{"compound": "tetragonal Ag2BeSnS4", "space_group": "I-4", "system": "Sn_Ag defect, site 2c at 0 0.5 0.25", "method": "r²SCAN with HSE06 band edges", "unpaired-spin count for q = +3": 0.00, "unpaired-spin count for q = +2": 1, "unpaired-spin count for q = +1": 0.00, "unpaired-spin count for q = -1": 0.00}
{"compound": "tetragonal Cu4SiP8", "space_group": "I41/a", "system": "Ge_P defect, site 16f at 0.15 0.48 0.1", "method": "r²SCAN with HSE06 band edges", "unpaired-spin count for q = 0": 1, "unpaired-spin count for q = -1": 0.00}
{"compound": "tetragonal ordered Mg0.4Cd0.6Te0.2S0.8", "space_group": "I-4m2", "system": "V_Te defect", "method": "r²SCAN+rVV10 with HSE06 band edges", "unpaired-spin count for q = +2": 0.00, "unpaired-spin count for q = 0": 0.00, "unpaired-spin count for q = -1": 1, "unpaired-spin count for q = -2": 0.00}
{"compound": "Ba2CaF6", "space_group": "Immm", "system": "O on F's site, site 8l at 0 0.23 0.15", "method": "r²SCAN with HSE06 band edges", "unpaired-spin count for q = +3": 0.00, "unpaired-spin count for q = +2": 1, "unpaired-spin count for q = +1": 0.00, "unpaired-spin count for q = 0": 1, "unpaired-spin count for q = -1": 0.00}
{"compound": "rhombohedral TlCd(NO2)3", "space_group": "R3", "system": "F_O defect, site 9b at 0.0 0.77 0.29", "method": "r²SCAN with HSE06 band edges", "remark": "further charges may be stable", "unpaired-spin count for q = +1": 0.00, "unpaired-spin count for q = 0": 1}
{"compound": "zircon-type HfSiO4", "system": "Hf_i defect", "method": "r²SCAN with HSE06 band edges", "unpaired-spin count for q = +4": 0.00, "unpaired-spin count for q = +3": 1, "unpaired-spin count for q = +2": 0.00, "unpaired-spin count for q = +1": 1, "unpaired-spin count for q = 0": 0.00, "unpaired-spin count for q = -2": 0.00}
{"compound": "orthorhombic CoPSe", "space_group": "Pbca", "system": "V_Co defect", "method": "r²SCAN with HSE06 band edges", "remark": "further charges may be stable", "unpaired-spin count for q = +1": 0.00, "unpaired-spin count for q = 0": 1, "unpaired-spin count for q = -2": 1}
{"compound": "monoclinic ZnRhF5", "space_group": "C2/c", "system": "In_Zn defect", "method": "r²SCAN with HSE06 band edges", "remark": "further charges may be stable", "unpaired-spin count for q = +1": 0.00, "unpaired-spin count for q = 0": 1}
{"compound": "monoclinic La3ONS2", "space_group": "C2/m", "system": "V_S defect, site 4i at 0.37 0 0.52", "method": "r²SCAN with HSE06 band edges", "remark": "further charges may be stable", "unpaired-spin count for q = +2": 0.00, "unpaired-spin count for q = +1": 1, "unpaired-spin count for q = 0": 0.00}
{"compound": "triclinic In(SeO3)(OH)", "space_group": "P-1", "system": "F_O defect, site 2i at 0.35 0.88 0.31", "method": "r²SCAN with HSE06 band edges", "remark": "further charges may be stable", "unpaired-spin count for q = +1": 0.00, "unpaired-spin count for q = 0": 1, "unpaired-spin count for q = -1": 0.00}
{"compound": "Ba(OH)Br", "space_group": "Pnma", "system": "interstitial Br", "method": "r²SCAN with HSE06 band edges", "unpaired-spin count for q = +1": 0.00, "unpaired-spin count for q = 0": 1, "unpaired-spin count for q = -1": 0.00}
{"compound": "monoclinic V2O3(SeO4)2", "space_group": "C2/c", "system": "C_O defect, site 8f at 0.24 0.15 0.28", "method": "r²SCAN with HSE06 band edges", "remark": "further charges may be stable", "unpaired-spin count for q = +4": 0.00, "unpaired-spin count for q = +2": 0.00, "unpaired-spin count for q = +1": 1}
{"compound": "α-YSF", "system": "V_Y defect", "method": "r²SCAN with HSE06 band edges", "remark": "further charges may be stable", "unpaired-spin count for q = +1": 0.00, "unpaired-spin count for q = -1": 0.00, "unpaired-spin count for q = -2": 1, "unpaired-spin count for q = -3": 0.00}
{"compound": "CaY2ZrO6", "space_group": "R3", "system": "Al on Zr's site", "method": "r²SCAN with HSE06 band edges", "remark": "further charges may be stable", "unpaired-spin count for q = 0": 1, "unpaired-spin count for q = -1": 0.00}
{"compound": "triclinic Ba3SrSb2O9", "space_group": "P-1", "system": "V_Ba defect, site 2i at 0.36 0.68 0.6", "method": "r²SCAN with HSE06 band edges", "unpaired-spin count for q = +1": 1, "unpaired-spin count for q = 0": 0.00, "unpaired-spin count for q = -1": 1, "unpaired-spin count for q = -2": 0.00}
{"compound": "monoclinic InAsSe3", "space_group": "C2/m", "system": "Ni_As defect", "method": "r²SCAN+rVV10 with HSE06 band edges", "remark": "further charges may be stable", "unpaired-spin count for q = +3": 0.00, "unpaired-spin count for q = -1": 2}